Simulation summary

HfY₆GdSi₈O₂₈ [#1] was studied in r2SCAN meta-GGA (remark: the magnetic order is undecided), where its net magnetization equals 0.14 Bohr magnetons per atom.
CdGeN₂ [#122] was studied in HSE06+D3, where its net magnetization equals 0.00 Bohr magnetons per atom.
W₃Zn₄BiBa₈O₂₄ [#221] was studied in r2SCAN meta-GGA, where its net magnetization equals 0.00 Bohr magnetons per atom.
AlCo₂Ta₂Ge [#115] was studied in r2SCAN meta-GGA (remark: the magnetic order is undecided), where its net magnetization equals 0.11 Bohr magnetons per atom.
Within r²SCAN+rVV10, TaTlF₈ [#42] is found to have a net magnetization of 0.00 Bohr magnetons per atom.
CaBiZnO₆As [#62] was studied in r2SCAN meta-GGA, where its net magnetization equals 0.00 Bohr magnetons per atom.
MgCu₂SiTe₄ [#7] was studied in r²SCAN+rVV10, where its net magnetization equals 0.00 Bohr magnetons per atom.
Zn3Ti2Se3S4 [P-3] was studied in r2SCAN meta-GGA, where its net magnetization equals 0.00 Bohr magnetons per atom.
VFeOsAl [F-43m] was studied in r²SCANh, where its net magnetization equals 0.00 Bohr magnetons per atom.
ZnMg₃O₄ [#123] was studied in HSE06 hybrid DFT, where its net magnetization equals 0.00 Bohr magnetons per atom.
Within r2SCAN meta-GGA, AcCaSi₂ [#38] is found to have a net magnetization of 0.00 Bohr magnetons per atom.
Within r2SCAN meta-GGA, In₂Au₄K [#139] is found to have a net magnetization of 0.00 Bohr magnetons per atom.
Within r2SCAN meta-GGA, Cu3Si [Pmmn] is found to have a net magnetization of 0.00 Bohr magnetons per atom.
Within HSE06+D3, Mg₅TeSe₃S [#8] is found to have a net magnetization of 0.00 Bohr magnetons per atom.
Within r2SCAN meta-GGA, Ti2InAs2O [I4/mcm] is found to have a net magnetization of 0.00 Bohr magnetons per atom.
Co8OsO4(SO4)7 [Pm] was studied in HSE06 hybrid DFT (remark: the magnetic order is undecided), where its net magnetization equals 0.21 Bohr magnetons per atom.
SnPt₃Pd₃Si₂ [#174] was studied in r2SCAN meta-GGA, where its net magnetization equals 0.00 Bohr magnetons per atom.
NiZnBa₂O₅ [#38] was studied in r²SCAN+U, where its net magnetization equals 0.00 Bohr magnetons per atom.
Within r²SCAN+rVV10, TiO2(HF)·H2O [P-1] is found to have a net magnetization of 0.00 Bohr magnetons per atom.
Within r2SCAN meta-GGA, Pd₅Fe₃ [#65] is found to have a net magnetization of 1.44 Bohr magnetons per atom.
Within HSE06 hybrid DFT, Li₁₂Nb₄O₁₇ [#8] is found to have a net magnetization of 0.00 Bohr magnetons per atom.
Within r2SCAN meta-GGA, HgZrO3 [R-3c] is found to have a net magnetization of 0.00 Bohr magnetons per atom.
LuScAs2 [R-3m] was studied in r2SCAN meta-GGA, where its net magnetization equals 0.00 Bohr magnetons per atom.
Within r2SCAN meta-GGA, FeZr₃Sb₃ [#36] is found to have a net magnetization of 0.00 Bohr magnetons per atom.
Within r²SCAN+rVV10, TlRhO₄H₂ [#15] is found to have a net magnetization of 0.00 Bohr magnetons per atom.
Within r2SCAN meta-GGA, In₂Mo₆Ta₂Zr₄Mg₄C₉ [#12] is found to have a net magnetization of 0.00 Bohr magnetons per atom.
HfSiPO₂N₃ [#14] was studied in r2SCAN meta-GGA, where its net magnetization equals 0.00 Bohr magnetons per atom.
Ba4Mn3Po(PO4)8 [C2/m] was studied in r²SCAN+U (remark: the magnetic order is undecided), where its net magnetization equals 0.06 Bohr magnetons per atom.
Li4MgZn11In20Te8Se36 [C2] was studied in r²SCAN+rVV10, where its net magnetization equals 0.00 Bohr magnetons per atom.
Sn₃MnO₈ [#47] was studied in r²SCAN+rVV10 (remark: the magnetic order is undecided), where its net magnetization equals 0.25 Bohr magnetons per atom.
Ni₃FeGe₄ [#6] was studied in r2SCAN meta-GGA, where its net magnetization equals 0.00 Bohr magnetons per atom.
BaO₄ [#136] was studied in r2SCAN meta-GGA, where its net magnetization equals 0.00 Bohr magnetons per atom.